First-principles data

## Na(110) on SrO-ended SrTiO3(001) (cubic perovskite structure)
r²SCAN+rVV10 results
remark: this method failed a lab check: a work of adhesion's change between two substrates
ideal work of separation (W_sep): 0.55 J/m^2
work of adhesion Wad (at most 2γ_metal): 0.53 J/m^2
Young–Dupré contact angle: 0 °

## cubic V3Ge(100) on a cubic TiRu(100) substrate
r²SCAN+rVV10 results
separation work: 4.73 J/m^2
d_min (film–substrate): 2.37 angstrom
work function difference (V3Ge minus TiRu): -0.11 eV

## trigonal CuScS2(11-20) on a cubic InP(110) substrate
r²SCAN+rVV10 results
separation work: 0.65 J/m^2
d_min (film–substrate): 2.22 angstrom
interface dipole: 0.18 eV

## cubic Mo(110) on a cubic Fe3Si(110) substrate
r²SCAN+rVV10 results
separation work: 4.96 J/m^2
d_min (film–substrate): 2.49 angstrom
work function difference (Mo minus Fe3Si): -0.28 eV